{"compound": "Zr2Pd9Cu", "space_group": "P4/mmm", "system": "neutral Pd vacancy (site 4 of 4), 24-atom cell", "method": "DFT (LDA)", "density of states within about 0.4 eV of the Fermi level [states/eV per atom]": 0.601}
{"compound": "Al4Ru5Ta", "space_group": "P-1, No. 2", "system": "neutral Al vacancy (VAl) (site 1 of 2), 30-site supercell", "method": "HSEsol", "density of states within about 0.4 eV of the Fermi level [states/eV per atom]": 0.527}
{"compound": "Fe2O3", "space_group": "R-3c", "system": "Cu substituting for Fe, 1 in 16", "method": "DFT-r2SCAN", "remark": "doubtful: the cells may be in different spin or electronic states, so their differences needn't come from the stated change", "density of states within about 0.4 eV of the Fermi level [states/eV per atom]": 0.183}
{"compound": "BHf4N2", "space_group": "Cmcm, No. 63", "system": "O incorporated on the N sublattice (ON), 1 of 12 replaced", "method": "DFT-PBEsol", "density of states within about 0.4 eV of the Fermi level [states/eV per atom]": 0.372}
{"compound": "AgCd", "space_group": "Pm-3m, No. 221", "system": "Li incorporated on the Ag sublattice (LiAg), doped with 12.5% lithium", "method": "DFT-PBEsol", "density of states within about 0.4 eV of the Fermi level [states/eV per atom]": 0.246}
{"compound": "Ag8CuIn5", "space_group": "P3m1", "method": "DFT (LDA)", "density of states within about 0.4 eV of the Fermi level [states/eV per atom]": 0.302}
{"compound": "Mg5Rh6Sn", "space_group": "C2/m", "system": "neutral Rh vacancy (next to 6 Mg and 2 Sn), 36-atom cell", "method": "DFT-PBEsol", "density of states within about 0.4 eV of the Fermi level [states/eV per atom]": 0.486}
{"compound": "N8Sc3Zr5", "space_group": "R-3m, No. 166", "system": "C incorporated on the N sublattice (CN) (next to 3 Sc and 3 Zr), 1 of 16 replaced", "method": "r2SCAN+rVV10", "density of states within about 0.4 eV of the Fermi level [states/eV per atom]": 0.246}
{"compound": "pentaniobium trisilicide (Nb5Si3)", "space_group": "Fmmm, No. 69", "system": "Ti incorporated on the Nb sublattice (TiNb) (11-fold site), 1 of 20 replaced", "method": "r2SCAN+SOC", "density of states within about 0.4 eV of the Fermi level [states/eV per atom]": 0.368}
{"compound": "HfMoN4Zr2", "space_group": "P3m1, No. 156", "method": "GAM", "density of states within about 0.4 eV of the Fermi level [states/eV per atom]": 0.541}
{"compound": "Cr3Cu2S8Ta", "space_group": "R-3m, No. 166", "method": "DFT-HSE06", "remark": "not the ground state", "density of states within about 0.4 eV of the Fermi level [states/eV per atom]": 0.020, "largest spin moment on one atom [μB]": 2.964}
{"compound": "K2O6TaZr", "space_group": "Fm-3m, No. 225", "method": "DFT-HSE06", "density of states within about 0.4 eV of the Fermi level [states/eV per atom]": 0.394}
{"compound": "HfTiAl2", "space_group": "P4/mmm", "system": "Na substituting for Hf, 1 in 8", "method": "DFT (LDA)", "density of states within about 0.4 eV of the Fermi level [states/eV per atom]": 0.824}
{"compound": "InNi4Y", "space_group": "F-43m, No. 216", "method": "DFT-PBEsol", "density of states within about 0.4 eV of the Fermi level [states/eV per atom]": 0.784}
{"compound": "epsilon-Al8Fe5", "system": "Ga incorporated on the Al sublattice (GaAl) (12-fold site), 1 of 16 replaced", "method": "DFT-PBEsol", "density of states within about 0.4 eV of the Fermi level [states/eV per atom]": 0.542, "spin polarisation near the Fermi level [%]": -48.90, "net spin moment of the cell [μB]": 14.55, "largest spin moment on one atom [μB]": 1.848}
{"compound": "CoSi3Zr3", "space_group": "C2/m, No. 12", "system": "Hf incorporated on the Zr sublattice (HfZr) (7-fold site), 1 of 18 replaced", "method": "DFT-PBEsol", "density of states within about 0.4 eV of the Fermi level [states/eV per atom]": 0.546}